Calculated properties

transition-state theory on optB88-vdW//r²SCAN+rVV10 (no better than guessing on published processes) predicts that the initial uptake of bis(ethylcyclopentadienyl)ruthenium with no inhibitor on Ru(0001), with a full layer of H in fcc hollows versus methylated amorphous SiO2 (a model of SiOCH), with 2.8 Si-CH3 and 1.4 OH per nm² (precursor pressure of 10 Pa) (remark: r2SCAN+rVV10 missed its lab check on sticking probabilities; first steps on ideal surfaces, not a film's selectivity; one patch of a glass that a learned potential made; the slab may have a lower form; this approach missed its lab check on selectivity; uptake on H-covered Ru may be too high; uptake on SiOCH may be too high) has a log10 of the uptake rate on H-covered Ru over that on SiOCH (250 °C) of 2.8 and a log10 of the uptake rate on H-covered Ru over that on SiOCH (350 °C) of 1.6.